Simulation summary

With PBEsol, we obtain for CsLi5Bi2 (space group P3m1) a volume of 28.0 Å³/atom. With HSE06, we obtain for the (100) surface of BaAgSi (space group Immm) (8.9 Å film) a work function of 2.99 eV. With PET-OMat-S (machine-learned potential), we obtain for the Hf-Pd-Ni-Al compound HfPdNiAl (space group No. 187) a shear modulus (Hill average) of 57.51 GPa, a Young's modulus (Hill average) of 153.1 GPa, an elastic constant C11 of 230.6 GPa, an elastic constant C12 of 121.5 GPa, an elastic constant C13 of 99.60 GPa and an elastic constant C33 of 253.1 GPa. Calculations on the (10-10) surface of Sc4RhAu2Ag (space group R-3m) (6.8 Å film) with PBEsol yield a work function of 3.50 eV. Calculations on the Ir-Pt-Al compound Ir14PtAl3 (space group No. 6) (small pair separation) with HISS yield a density of states within about 0.4 eV of the Fermi level of 0.562 states/eV per atom. Calculations on Ga3Al4P7 (space group R3) with DSH yield a calculated widest gap near the Fermi level of 2.450 eV and a calculated gap between filled and empty levels of 2.450 eV. With HSEsol, we obtain for Sc2AuAg3 (space group P4mm) a density of states within about 0.4 eV of the Fermi level of 0.287 states/eV per atom. With MS-B86bl, we obtain for a (11-20)-oriented surface of YIr2O6 (yttrium iridium oxide) (space group No. 162) (10.4 Å thick layer) (remark: not the ground state) a work function of 5.23 eV.